{"formula": "HfNbO4", "sg": "P-4m2", "case": "Si substituting for Hf, 1 in 4", "xc": "PBE", "electronic density of states near the Fermi level (within about 0.4 eV) [states/eV per atom]": 0.412}
{"formula": "TiMoC₂", "sg": "R3̄m, rhombohedral", "case": "neutral carbon-site vacancy, supercell of 28 atoms", "xc": "PBE", "electronic density of states near the Fermi level (within about 0.4 eV) [states/eV per atom]": 0.380}
{"formula": "ZrWMo₂Si₄", "sg": "Pmm2, orthorhombic", "case": "scandium dopant on a tungsten site, 1 of 4 replaced", "xc": "r2SCAN", "electronic density of states near the Fermi level (within about 0.4 eV) [states/eV per atom]": 0.407}
{"formula": "B1 ZrN", "xc": "optB88-vdW", "electronic density of states near the Fermi level (within about 0.4 eV) [states/eV per atom]": 0.306}
{"formula": "TaWSi₄", "sg": "Cmmm, orthorhombic", "case": "vanadium dopant on a tantalum site, 1 of 6 replaced", "xc": "PBEsol", "electronic density of states near the Fermi level (within about 0.4 eV) [states/eV per atom]": 0.261}
{"formula": "ordered Hf₀.₁₂₅Ti₀.₈₇₅Si", "sg": "Pm, monoclinic", "case": "vanadium dopant on a titanium site (site 7 of 7), 1 of 14 replaced", "xc": "r²SCAN+D3(BJ)", "electronic density of states near the Fermi level (within about 0.4 eV) [states/eV per atom]": 0.380}
{"formula": "Ti₃Al₃Si₂C₄", "sg": "P3m1, trigonal", "case": "neutral aluminum-site vacancy (site 2 of 3), supercell of 48 atoms", "xc": "PBE", "electronic density of states near the Fermi level (within about 0.4 eV) [states/eV per atom]": 0.265}
{"formula": "NbWS₂Se₂", "sg": "P6̄m2, hexagonal", "case": "neutral sulfur-on-selenium antisite defect, supercell of 24 atoms", "xc": "PBE", "electronic density of states near the Fermi level (within about 0.4 eV) [states/eV per atom]": 0.385}
{"formula": "ScAgSn", "sg": "P31m, trigonal", "case": "neutral scandium-site vacancy, supercell of 27 atoms", "xc": "r2SCAN", "electronic density of states near the Fermi level (within about 0.4 eV) [states/eV per atom]": 0.373}
{"formula": "ordered TaS₀.₅Se₁.₅", "sg": "P3m1, trigonal", "xc": "LDA", "remark": "doubtful", "electronic density of states near the Fermi level (within about 0.4 eV) [states/eV per atom]": 0.649}
{"formula": "Au3Cu", "sg": "P4/mmm", "case": "Cd substituting for Cu, 1 in 8", "xc": "PBE", "electronic density of states near the Fermi level (within about 0.4 eV) [states/eV per atom]": 0.289}
{"formula": "Ga2Al2N3P", "sg": "P3m1", "case": "Si substituting for P, 1 in 4", "xc": "LDA", "electronic density of states near the Fermi level (within about 0.4 eV) [states/eV per atom]": 0.094}
{"formula": "TiTe₂", "sg": "Fd3̄m, cubic", "xc": "PBEsol", "electronic density of states near the Fermi level (within about 0.4 eV) [states/eV per atom]": 0.514}
{"formula": "Pt₃PdSi₄", "sg": "Pmc2₁, orthorhombic", "xc": "PBEsol", "electronic density of states near the Fermi level (within about 0.4 eV) [states/eV per atom]": 0.251}
{"formula": "ZnSiSb₂", "sg": "P3m1, trigonal", "case": "gallium dopant on a silicon site, 25% Ga substitution", "xc": "LDA", "electronic density of states near the Fermi level (within about 0.4 eV) [states/eV per atom]": 0.217}
{"formula": "cubic PdSe₂", "case": "sulfur dopant on a selenium site, 1 of 16 replaced", "xc": "rVV10", "electronic density of states near the Fermi level (within about 0.4 eV) [states/eV per atom]": 0.573}
{"formula": "WN", "sg": "P6₃/mmc, hexagonal", "case": "tin dopant on a tungsten site (site 1 of 2), 1 of 16 replaced", "xc": "r²SCAN+rVV10", "electronic density of states near the Fermi level (within about 0.4 eV) [states/eV per atom]": 0.340}
{"formula": "CaBe₂Ge₂", "sg": "P4/nmm, tetragonal", "xc": "PBE", "electronic density of states near the Fermi level (within about 0.4 eV) [states/eV per atom]": 0.160}
{"formula": "Si₄GeC₃", "sg": "P4̄3m, cubic", "xc": "PBEsol", "remark": "doubtful", "electronic density of states near the Fermi level (within about 0.4 eV) [states/eV per atom]": 0.117}
{"formula": "PtSSe", "sg": "P2/m, monoclinic", "case": "antimony dopant on a selenium site, 25% Sb substitution", "xc": "optB88-vdW", "electronic density of states near the Fermi level (within about 0.4 eV) [states/eV per atom]": 0.234}
{"formula": "Ni₄AuCuSn₂", "sg": "R3̄m, rhombohedral", "xc": "r2SCAN", "electronic density of states near the Fermi level (within about 0.4 eV) [states/eV per atom]": 0.517}
{"formula": "Nb₃CN₂", "sg": "P6̄m2, hexagonal", "case": "neutral nitrogen-site vacancy, supercell of 24 atoms", "xc": "r2SCAN", "electronic density of states near the Fermi level (within about 0.4 eV) [states/eV per atom]": 0.349}
{"formula": "HfTi₂N₃", "sg": "P2/m, monoclinic", "case": "neutral nitrogen-site vacancy (site 2 of 4), supercell of 24 atoms", "xc": "r²SCAN+SOC", "electronic density of states near the Fermi level (within about 0.4 eV) [states/eV per atom]": 0.411}
{"formula": "Fe₃Co₄", "sg": "I4mm, tetragonal", "case": "palladium dopant on a cobalt site (site 3 of 4), 5% Pd substitution", "xc": "PBEsol", "electronic density of states near the Fermi level (within about 0.4 eV) [states/eV per atom]": 0.941, "spin polarization P close to the Fermi level [%]": -57.51, "total spin moment per cell [Bohr magnetons]": 71.87, "largest local spin magnetic moment μ_spin [Bohr magnetons]": 2.652}
{"formula": "δ-Pd₂Al₃", "xc": "r2SCAN", "electronic density of states near the Fermi level (within about 0.4 eV) [states/eV per atom]": 0.225}
{"formula": "SbNbS₄", "sg": "P6̄m2, hexagonal", "case": "tungsten dopant on a niobium site, 1 of 4 replaced", "xc": "vdW-DF-cx", "remark": "doubtful", "electronic density of states near the Fermi level (within about 0.4 eV) [states/eV per atom]": 0.494}
{"formula": "In2PSb", "sg": "P3m1", "case": "neutral P-on-In antisite (next to 1 P and 3 Sb), 36-atom cell", "xc": "LDA", "electronic density of states near the Fermi level (within about 0.4 eV) [states/eV per atom]": 0.150}
{"formula": "ordered Hf₀.₈Zr₀.₂C", "sg": "R3̄m, rhombohedral", "case": "boron dopant on a carbon site (site 1 of 3), 6.67% B substitution", "xc": "PBE", "electronic density of states near the Fermi level (within about 0.4 eV) [states/eV per atom]": 0.175}
{"formula": "TaW₃CN₃", "sg": "P4mm, tetragonal", "xc": "PBE", "electronic density of states near the Fermi level (within about 0.4 eV) [states/eV per atom]": 0.390}
{"formula": "hcp Tl", "case": "neutral boron interstitial defect, 36-atom supercell at -1% (0001) epitaxial strain", "xc": "PBE", "remark": "doubtful", "electronic density of states near the Fermi level (within about 0.4 eV) [states/eV per atom]": 0.445}
{"formula": "TiCuAl4", "sg": "Cmmm", "xc": "PBE", "electronic density of states near the Fermi level (within about 0.4 eV) [states/eV per atom]": 0.467}
{"formula": "ScVSe2Te2", "sg": "P-6m2", "case": "P substituting for Se, 1 in 8", "xc": "LDA", "electronic density of states near the Fermi level (within about 0.4 eV) [states/eV per atom]": 0.671, "total spin moment per cell [Bohr magnetons]": 0.000, "largest local spin magnetic moment μ_spin [Bohr magnetons]": 0.000}